crystal; symmetry; system; method; remark; calculated band gap [eV]
InHF2; P4/mmm; +3% biaxial strain in the (001) plane; HSE06@PBE; -; 2.09
Hf3SnC2; P-3m1; -; GGA-PBEsol; -; 0.00
CaBe2CS; P3m1; -; PBE0@PBE; -; 2.83
K2Ge2Se5; P21/m; -; MS2; doubtful: the k-points may have missed a band edge, or a crossing of bands; 2.24